Task: estimate the DFT-HSE06 result for ordered CaAl₀.₅Ga₁.₅B₂O₇ (space group R3, rhombohedral) (remark: doubtful: it includes the strain energy of another functional's geometry).
Answer: ΔH_mix relative to CaAl₂B₂O₇ (R-3c) and CaGa₂B₂O₇ (R-3c) -0.308 meV per atom